DFT results

Crystal & Space group & Functional & Remark & Direction-averaged hole mass m_h (harmonic mean) [m_0] \\
\hline
KCO₂H & Cmcm & optPBE-vdW & doubtful & 3.046 \\